Relaxed structures from a DFT study of an O vacancy in amorphous In-Ga-Zn oxide (In:Ga:Zn = 3:2:1)

They can include metastable forms and reference structures, such as a clean host or a free molecule. Learned potentials proposed many of the starting structures, and made any amorphous part.

A periodic cell (Ga24In36O101Zn12, charge +2), relaxed in r2SCAN:
173
Lattice="13.0773 0 0 0 13.0773 0 0 0 13.0773" pbc="T T T"
In 1.569 0.597 0.077
In 3.235 10.761 0.052
In 1.109 3.859 0.17
O 7.321 0.982 0.353
O 5.344 6.732 0.454
Ga 11.757 1.326 0.635
In 10.593 9.34 0.562
O 0.856 10.449 0.583
In 9.052 5.132 0.884
O 2.932 4.827 0.968
O 12.572 8.148 0.952
In 8.886 12.558 1.027
O 3.169 8.911 1.141
O 2.765 12.379 1.254
O 1.819 2.202 1.405
O 7.584 11.022 1.383
O 12.996 0.223 1.514
O 4.835 1.458 1.536
Zn 7.639 8.54 1.462
Ga 1.222 8.758 1.584
In 6.768 2.51 1.682
O 0.115 4.61 1.743
O 5.377 4.073 1.82
O 11.271 2.591 1.896
O 7.893 6.629 2.043
O 10.846 10.972 1.999
O 10.494 5.788 2.217
In 3.558 2.978 2.275
O 8.507 3.607 2.261
In 12.887 11.384 2.279
In 6.001 5.955 2.446
In 12.441 6.448 2.392
O 9.507 8.719 2.384
O 6.021 9.193 2.448
O 1.405 7.093 2.491
Zn 4.127 12.954 2.472
Ga 2.661 5.77 2.561
O 9.255 0.574 2.687
Ga 4.281 8.604 2.701
Ga 9.694 2.316 2.783
Ga 12.497 3.499 2.979
Zn 1.095 0.969 3.07
O 4.188 6.781 3.138
O 0.777 9.724 3.136
Ga 6.726 10.848 3.186
O 5.784 12.483 3.305
Ga 9.959 10.148 3.471
O 2.958 1.032 3.692
In 9.425 6.948 3.67
O 6.864 2.239 3.798
O 2.828 4.308 3.751
O 8.507 11.125 3.979
O 0.084 2.234 4.132
O 0.632 12.263 4.127
O 11.647 7.335 4.204
O 3.643 9.424 4.216
O 12.855 4.802 4.267
O 6.4 5.234 4.402
Zn 9.312 12.916 4.446
Ga 6.295 0.69 4.543
Zn 12.722 8.899 4.546
Zn 2.02 10.526 4.548
O 9.764 2.609 4.563
In 7.971 3.855 4.703
Zn 1.36 3.688 4.896
O 11.138 10.008 4.859
O 9.422 5.413 5.126
O 6.227 10.485 5.056
O 8.705 8.275 5.325
Ga 3.288 0.408 5.368
O 10.919 0.012 5.457
In 4.751 5.828 5.493
O 7.712 0.074 5.609
Ga 4.878 9.418 5.623
Ga 12.731 12.696 5.59
O 4.937 1.159 5.696
In 11.737 5.74 5.678
O 3.094 11.707 5.737
O 5.655 7.73 5.764
In 11.216 2.204 5.935
O 1.012 9.41 5.889
O 2.879 6.306 6.037
Zn 7.745 11.044 6.019
Ga 7.328 7.905 6.508
In 10.303 8.972 6.532
Zn 1.903 7.792 6.566
O 12.881 1.185 6.678
O 8.082 3.334 6.838
O 1.8 3.385 6.784
O 11.228 4.019 6.916
O 0.269 6.454 6.87
O 2.707 0.926 7.072
O 4.976 4.408 7.138
O 9.342 10.815 7.102
O 12.611 11.631 7.088
O 10.769 6.965 7.23
In 7.905 1.185 7.35
In 4.188 2.435 7.319
Zn 1.752 5.224 7.286
In 9.456 5.165 7.339
O 4.217 9.752 7.37
Ga 3.353 11.384 7.53
Ga 1.194 1.837 7.646
O 7.796 6.429 7.567
Ga 0.454 10.086 7.573
O 9.994 1.242 7.662
O 7.108 9.298 7.737
In 10.74 12.322 7.691
Zn 6.655 3.718 8.025
O 11.866 9.213 8.014
O 6.04 1.718 8.219
Ga 12.455 7.371 8.229
O 1.211 8.451 8.363
O 7.42 12.475 8.482
O 1.823 11.053 8.562
O 2.423 5.862 8.937
O 4.152 12.353 8.907
O 5.406 7.115 8.97
Ga 5.812 0.053 9.146
In 5.384 9.182 9.096
In 8.331 10.579 9.069
In 4.391 5.236 9.171
In 10.374 2.509 9.278
O 3.759 3.13 9.251
Ga 7.087 6.509 9.257
O 1.115 1.25 9.404
O 9.753 4.606 9.373
O 6.554 4.717 9.631
O 10.345 11.494 9.593
O 9.477 8.947 9.806
O 12.221 3.216 9.922
O 12.375 6.686 9.92
Zn 11.244 9.708 9.906
In 2.031 9.096 10.135
In 2.205 12.596 10.058
O 8.478 2.395 10.193
O 11.176 0.786 10.364
O 6.716 10.189 10.362
Ga 12.837 1.593 10.693
In 11.458 4.979 10.762
In 1.749 5.548 10.801
O 7.996 6.637 10.825
O 4.051 8.96 10.76
O 12.983 9.45 10.808
O 6.086 0.319 10.91
Ga 3.411 2.586 10.941
In 8.218 4.4 10.998
O 3.965 5.617 11.274
Ga 9.012 8.06 11.32
O 2.165 10.865 11.348
Ga 10.527 12.363 11.33
O 1.91 3.522 11.37
In 7.962 0.965 11.464
O 0.444 12.757 11.532
O 3.091 0.784 11.571
O 1.833 7.565 11.704
O 8.641 12.076 11.811
In 12.72 7.568 11.933
Ga 0.175 10.926 11.972
O 4.827 2.759 12.09
O 0.041 5.434 12.084
O 9.981 4.621 12.174
O 10.62 7.783 12.219
O 11.343 10.93 12.248
In 3.935 7.511 12.268
In 6.963 10.74 12.346
O 12.958 2.091 12.525
In 5.041 0.647 12.679
In 5.13 4.689 12.815
O 8.325 9.074 12.751
O 7.281 4.3 12.882
O 5.121 11.57 12.909
O 10.353 0.489 12.956

A periodic cell (Ga24In36O101Zn12, charge +2), relaxed in HSE06:
173
Lattice="13.0773 0 0 0 13.0773 0 0 0 13.0773" pbc="T T T"
In 3.242 10.767 0.049
In 1.571 0.599 0.074
In 1.095 3.854 0.165
O 7.297 1.019 0.345
O 5.328 6.727 0.447
Ga 11.765 1.301 0.646
In 10.649 9.339 0.595
O 0.856 10.453 0.591
In 9.052 5.128 0.88
O 12.591 8.133 0.937
O 2.903 4.825 0.974
In 8.82 12.615 1.009
O 3.169 8.937 1.149
O 2.796 12.397 1.215
O 1.819 2.204 1.389
O 7.578 11.055 1.368
O 13.02 0.21 1.515
O 4.825 1.473 1.542
Zn 7.631 8.513 1.455
Ga 1.228 8.755 1.585
In 6.75 2.498 1.72
O 0.035 4.598 1.683
O 5.388 4.078 1.786
O 11.272 2.552 1.913
O 10.915 10.915 2.032
O 7.873 6.612 2.065
In 3.546 3.015 2.217
O 8.503 3.585 2.227
O 10.478 5.825 2.19
In 12.921 11.384 2.294
In 12.438 6.435 2.384
O 9.498 8.718 2.375
O 6.021 9.212 2.434
In 5.987 5.944 2.455
O 1.395 7.083 2.477
Zn 4.121 12.976 2.488
Ga 2.668 5.783 2.559
O 9.233 0.579 2.682
Ga 4.288 8.621 2.698
Ga 9.688 2.314 2.786
Ga 12.499 3.494 2.963
Zn 1.1 0.967 3.079
O 4.19 6.798 3.114
O 0.801 9.72 3.141
Ga 6.735 10.854 3.171
O 5.789 12.485 3.311
Ga 9.968 10.13 3.472
O 2.953 1 3.705
O 2.825 4.305 3.723
In 9.427 6.944 3.663
O 6.876 2.234 3.813
O 8.522 11.122 3.964
O 0.105 2.253 4.113
O 0.606 12.261 4.141
O 12.852 4.821 4.224
O 11.653 7.328 4.188
O 3.669 9.425 4.229
O 6.356 5.192 4.401
Zn 9.314 12.917 4.434
Zn 12.725 8.904 4.538
Ga 6.295 0.685 4.553
O 9.764 2.61 4.562
Zn 2.034 10.506 4.577
In 7.963 3.855 4.716
Zn 1.36 3.693 4.883
O 11.129 9.981 4.871
O 6.248 10.47 5.044
O 9.389 5.414 5.109
O 8.717 8.269 5.329
Ga 3.29 0.411 5.383
O 10.901 0.012 5.481
In 4.763 5.823 5.53
O 7.715 0.071 5.61
Ga 4.908 9.407 5.625
Ga 12.714 12.697 5.603
O 4.943 1.149 5.706
In 11.768 5.752 5.661
O 5.674 7.716 5.772
O 3.075 11.719 5.767
O 1.006 9.404 5.906
In 11.188 2.2 5.958
Zn 7.772 11.042 5.985
O 2.901 6.311 6.064
Ga 7.348 7.889 6.51
In 10.303 8.969 6.536
Zn 1.898 7.788 6.597
O 12.869 1.194 6.664
O 8.087 3.314 6.831
O 1.716 3.415 6.787
O 11.235 4.043 6.855
O 0.268 6.466 6.885
O 2.706 0.99 7.056
O 9.338 10.805 7.108
O 12.595 11.634 7.101
O 4.978 4.39 7.152
O 10.774 6.966 7.202
In 7.908 1.172 7.343
In 4.218 2.417 7.347
Zn 1.756 5.234 7.313
In 9.479 5.159 7.319
O 4.254 9.758 7.373
Ga 3.357 11.363 7.543
Ga 1.174 1.854 7.639
O 7.811 6.402 7.553
Ga 0.447 10.088 7.583
O 9.989 1.236 7.69
In 10.726 12.31 7.697
O 7.124 9.254 7.761
Zn 6.672 3.712 8.03
O 11.858 9.214 8.023
O 6.06 1.708 8.219
Ga 12.437 7.379 8.231
O 1.204 8.46 8.387
O 7.424 12.484 8.493
O 1.822 11.056 8.564
O 4.137 12.381 8.889
O 2.441 5.844 8.967
O 5.422 7.099 8.97
Ga 5.809 0.041 9.145
In 5.397 9.159 9.098
In 8.32 10.577 9.064
In 4.408 5.227 9.174
Ga 7.105 6.501 9.237
In 10.357 2.472 9.327
O 3.786 3.128 9.266
O 9.77 4.572 9.344
O 1.101 1.235 9.391
O 6.575 4.718 9.629
O 10.328 11.508 9.596
O 9.462 8.98 9.833
O 12.203 3.191 9.925
O 12.292 6.718 9.921
Zn 11.236 9.721 9.925
In 2.201 12.595 10.062
O 8.488 2.413 10.248
In 2.025 9.091 10.156
O 6.685 10.238 10.338
O 11.172 0.776 10.399
Ga 12.837 1.575 10.695
In 11.472 4.966 10.734
O 4.048 8.929 10.738
In 1.798 5.542 10.832
O 8.032 6.646 10.785
O 12.989 9.447 10.83
O 6.039 0.358 10.903
Ga 3.422 2.591 10.953
In 8.255 4.433 10.984
O 3.996 5.607 11.274
Ga 9.005 8.078 11.334
O 2.181 10.859 11.349
Ga 10.504 12.36 11.349
O 1.923 3.525 11.384
In 7.903 0.974 11.452
O 0.465 12.746 11.534
O 3.084 0.793 11.567
O 1.845 7.555 11.706
O 8.61 12.112 11.81
In 12.712 7.557 11.92
O 0.056 5.437 12.037
Ga 0.174 10.925 11.984
O 4.82 2.764 12.117
O 9.999 4.68 12.159
In 3.95 7.502 12.248
O 10.618 7.843 12.232
O 11.339 10.927 12.242
In 6.956 10.734 12.335
O 12.956 2.07 12.526
In 5.014 0.646 12.69
O 8.238 9.054 12.735
O 7.311 4.359 12.846
In 5.191 4.696 12.787
O 5.122 11.572 12.879
O 10.36 0.454 12.989
